DFT results

formula & symmetry & functional & result & lab value \\
\hline
kappa-Al2O3 & - & r2SCAN meta-GGA & band gap pressure coefficient 43.5 meV/GPa; calculated dE_g/d ln V -9.69 eV; calculated rate of change of the minimum vertical gap with the natural logarithm of volume -9.69 eV; bulk modulus (K) 222 GPa & Al2O3 (phase not stated): bulk modulus 255 GPa (single crystal, adiabatic, Birch-Murnaghan fit, shock-wave Hugoniot) \\
8-MnP4 & - & r2SCAN meta-GGA & band gap pressure coefficient 9.8 meV/GPa; calculated dE_g/d ln V -1.39 eV; calculated rate of change of the minimum vertical gap with the natural logarithm of volume -1.39 eV; bulk modulus (K) 142 GPa & - \\
C30H15IN9 & P1 & r²SCAN+rVV10 & band gap pressure coefficient -88.1 meV/GPa; calculated dE_g/d ln V 0.94 eV; calculated rate of change of the minimum vertical gap with the natural logarithm of volume 0.56 eV; bulk modulus (K) 10.7 GPa & - \\
K2ZrSi3O9·H2O & P2_12_12_1 & r2SCAN meta-GGA & band gap pressure coefficient 93.4 meV/GPa; calculated dE_g/d ln V -4.28 eV; calculated rate of change of the minimum vertical gap with the natural logarithm of volume -4.10 eV; bulk modulus (K) 45.8 GPa & - \\
SrNi2TeO6 & R3 & r²SCAN+U & band gap pressure coefficient 10.2 meV/GPa; calculated dE_g/d ln V -1.39 eV; calculated rate of change of the minimum vertical gap with the natural logarithm of volume -1.62 eV; volume dependence of the magnetic moment, ∂ln m/∂ln V 0.09; bulk modulus (K) 137 GPa & - \\
Cu5Mn2O2(PO4)4 & C2 & r²SCAN+U & band gap pressure coefficient -45.7 meV/GPa; calculated dE_g/d ln V 4.11 eV; calculated rate of change of the minimum vertical gap with the natural logarithm of volume 3.23 eV; volume dependence of the magnetic moment, ∂ln m/∂ln V 0.13; bulk modulus (K) 89.9 GPa & - \\
BaSrNiF6 & P-31c & r²SCAN+U & band gap pressure coefficient 13.7 meV/GPa; calculated dE_g/d ln V -0.71 eV; calculated rate of change of the minimum vertical gap with the natural logarithm of volume -0.79 eV; volume dependence of the magnetic moment, ∂ln m/∂ln V -0.01; bulk modulus (K) 51.6 GPa & - \\
Sr3WO6 & P21/c & r2SCAN meta-GGA & band gap pressure coefficient 12.6 meV/GPa; calculated dE_g/d ln V -1.48 eV; calculated rate of change of the minimum vertical gap with the natural logarithm of volume -1.83 eV; bulk modulus (K) 117 GPa & - \\
BaNiFeF7 & Cc & r²SCAN+U & band gap pressure coefficient -27.8 meV/GPa; calculated dE_g/d ln V 1.81 eV; calculated rate of change of the minimum vertical gap with the natural logarithm of volume 1.81 eV; volume dependence of the magnetic moment, ∂ln m/∂ln V 0.02; bulk modulus (K) 65.3 GPa & - \\
BiCoSeO6 & P-31c & r²SCAN+U & band gap pressure coefficient -1.6 meV/GPa; calculated dE_g/d ln V 0.27 eV; calculated rate of change of the minimum vertical gap with the natural logarithm of volume -0.46 eV; bulk modulus (K) 168 GPa & - \\
Rb3NaV2O7 & C2/m & r2SCAN meta-GGA & band gap pressure coefficient 18.4 meV/GPa; calculated dE_g/d ln V -0.62 eV; calculated rate of change of the minimum vertical gap with the natural logarithm of volume -0.59 eV; bulk modulus (K) 33.6 GPa & - \\
TaVO4 & P2/c & r²SCAN+U & band gap pressure coefficient -8.4 meV/GPa; calculated dE_g/d ln V 1.83 eV; volume dependence of the magnetic moment, ∂ln m/∂ln V 0.28; bulk modulus (K) 219 GPa & - \\